Calculated properties

ordered Si0.5Ge0.5 [No. 51]
functional: PBE0@PBE
calculated bandgap: 1.48 eV
experiment: Si0.5Ge0.5 (alloy, amorphous): optical gap = 1.43 eV (film, hydrogenated a-Si,Ge:H, about 50 at.% Ge, magnetron sputtered, Tauc plot)

Li2TaSbO6 [No. 148]
functional: PW91
calculated bandgap: 3.00 eV

Zr2AlC MAX phase [No. 194], -1% (0001) biaxial strain
functional: r²SCAN
calculated bandgap: 0.00 eV

TaSn [No. 187]
functional: GGA-PBEsol
calculated bandgap: 0.00 eV